Simulation summary

crystal	symmetry	method	magnetization M [μB per atom]
Li$_{6}$MnNi$_{2}$O$_{6}$	C2/c	PBE+U	0.00